{"compound": "(2×1) Si(100) with one hydrogen atom chemisorbed on each atom of the surface dimers", "system": "etch step (*Si)2(*SiH)SiH + H(g) → (*Si)2SiH2 + *SiH (H• breaking the Si-Si dimer bond; doped with P; P in place of a subsurface Si, two bonds from the site), 1.18 nm² cell", "method": "r2SCAN+rVV10", "remark": "for very heavy doping, and the dopant's effect is uncertain by about 0.1 eV", "product Si-H bond length (new bond) [Å]": 1.51}